Simulation summary

PBEsol on r2SCAN geometries gives Sb substituted at the Ta position in non-crystalline Ru50Ta50 (mean over sites) (remark: not checked against measurements; a learned potential made the glass; only 1 site gave a value; sites were chosen for an easy hop of the host's atom) an Eb(solute–V_Ta), neighbouring pair, positive for attraction of 0.33 eV.
r²SCAN predicts that Zn substituted at the Ta position in non-crystalline Ni50Ta50 (mean over sites) (remark: not checked against measurements; a learned potential made the glass; only 2 sites gave a value; sites were chosen for an easy hop of the host's atom) has an Eb(solute–V_Ta), neighbouring pair, positive for attraction of -0.11 eV and a migration barrier into a neighboring Ta vacancy of 0.25 eV.
r²SCAN gives Li substituted at the Ta position in non-crystalline TaB2 (mean over sites) (remark: not checked against measurements; a learned potential made the glass; sites were chosen for an easy hop of the host's atom) an Eb(solute–V_Ta), neighbouring pair, positive for attraction of -0.10 eV, a migration barrier into a neighboring Ta vacancy of 0.41 eV and a vacancy-assisted diffusion activation energy measured from the Ta self-diffusion value (difference of migration barriers, less the binding to the vacancy) of -1.66 eV.
PBEsol on r2SCAN geometries predicts that Pd substituted at the Ta position in non-crystalline Ta4N5 (mean over sites) (remark: not checked against measurements; a learned potential made the glass; some hops differ from the host atom's; only 1 site gave a value; sites were chosen for an easy hop of the host's atom) has an Eb(solute–V_Ta), neighbouring pair, positive for attraction of -0.83 eV and a vacancy-assisted diffusion activation energy measured from the Ta self-diffusion value (difference of migration barriers, less the binding to the vacancy) of 0.24 eV.